PdPt3Ge2Si2 (#6), +1.5% (010) biaxial strain by revPBE → density of states within about 0.2 eV of the Fermi level 0.273 states/eV per atom
BiIn3Ag3Sb (#6) by r2SCAN → density of states within about 0.2 eV of the Fermi level 0.406 states/eV per atom
TiZr2C (#194), +1.6% (0001) biaxial strain by PBE → density of states within about 0.2 eV of the Fermi level 0.628 states/eV per atom
ZnSiN2 (P-6m2) by r2SCAN+rVV10 → density of states within about 0.2 eV of the Fermi level 0.362 states/eV per atom, mean Fermi velocity 3.583 10⁵ m/s
PdCo3B2 (#42), +3% [001] uniaxial strain, lateral dimensions fixed by RPBE → density of states within about 0.2 eV of the Fermi level 1.188 states/eV per atom, spin polarisation near the Fermi level -61.29 %, largest spin moment on one atom 1.181 μB
MoW2N3 (#38), -1% (001) biaxial strain by WC → density of states within about 0.2 eV of the Fermi level 0.508 states/eV per atom
La2Sb (#139) by AM05 → density of states within about 0.2 eV of the Fermi level 1.282 states/eV per atom
MoGeSi (#107), +1.5% uniaxial deformation along [001] by LDA → density of states within about 0.2 eV of the Fermi level 0.152 states/eV per atom, mean Fermi velocity 4.444 10⁵ m/s
HfBa2Te4 (#139) by PBE (remark: doubtful) → density of states within about 0.2 eV of the Fermi level 0.083 states/eV per atom
PbSiCSn (P3m1) by PBE → density of states within about 0.2 eV of the Fermi level 0.309 states/eV per atom, mean Fermi velocity 7.835 10⁵ m/s
ordered Ta0.5Nb0.5C (#123) by AM05 → density of states within about 0.2 eV of the Fermi level 0.325 states/eV per atom, mean Fermi velocity 8.740 10⁵ m/s
ordered Hf0.6Ti0.4N (#166), -2.25% (0001) biaxial strain by PBEsol → density of states within about 0.2 eV of the Fermi level 0.331 states/eV per atom, energy relative to the unstrained cell 17.93 meV/atom, mean in-plane stress, positive in tension -12.18 GPa
NiPd2PtSi4 (#6) by PBE → density of states within about 0.2 eV of the Fermi level 0.262 states/eV per atom
Si2CGe (R3m), +4.5% biaxial strain in the (0001) plane by RPBE → density of states within about 0.2 eV of the Fermi level 0.060 states/eV per atom
NbPSe (#71) by r2SCAN → density of states within about 0.2 eV of the Fermi level 0.409 states/eV per atom
MoHf2CN2 (#156), lattice parameters set to Ti2MoCN2 values by PBEsol → density of states within about 0.2 eV of the Fermi level 0.303 states/eV per atom
Ni2Ge (dinickel germanide) (#194), +3% [0001] uniaxial strain, lateral dimensions fixed by PBEsol → density of states within about 0.2 eV of the Fermi level 0.629 states/eV per atom, energy relative to the unstrained cell 8.908 meV/atom, uniaxial stress, positive in tension 8.216 GPa
AgTa2 (#164), lattice parameters set to Mo2Ag values by PBE → density of states within about 0.2 eV of the Fermi level 0.979 states/eV per atom, mean Fermi velocity 3.713 10⁵ m/s, Drude plasma energy (mean over directions) 6.131 eV, Drude plasma energy (in the basal plane) 4.869 eV, Drude plasma energy (along c) 8.083 eV, resistivity times mean free path, ρλ (mean over directions) 7.216 10⁻¹⁶ Ω m²
AuTe2I (#51), shear strain of +1.5% between the [010] and [100] directions by r2SCAN+rVV10 (remark: doubtful) → density of states within about 0.2 eV of the Fermi level 0.101 states/eV per atom
Au2InAs (Pmn21) by PBEsol → density of states within about 0.2 eV of the Fermi level 0.351 states/eV per atom
Bi3Ga2In (#156), pressurized to 1.5 GPa by PBEsol+D3(BJ) → density of states within about 0.2 eV of the Fermi level 0.104 states/eV per atom
SnP (tin monophosphide) (#216) by PBEsol → density of states within about 0.2 eV of the Fermi level 1.009 states/eV per atom, mean Fermi velocity 4.811 10⁵ m/s, energy relative to the P-3m1 structure 252.8 meV/atom
CrZrHfN3 (I4mm) by WC → density of states within about 0.2 eV of the Fermi level 0.355 states/eV per atom, spin polarisation near the Fermi level 6.02 %, largest spin moment on one atom 2.410 μB
ReZnS4 (#10) by r2SCAN → density of states within about 0.2 eV of the Fermi level 0.440 states/eV per atom